formula & system & functional & remark & binding energy before reaction (negative if bound) [eV] \\
\hline
beta-Si$_{3}$N$_{4}$ (0001) surface, 6.0 NH$_{2}$/nm² + 6.0 NH/nm² & reaction N-H* + SiHCl3 → N-SiHCl2* + HCl (first ligand exchange), 1.50 nm² simulation cell & r2SCAN+rVV10 & not checked against measurements & -0.63 \\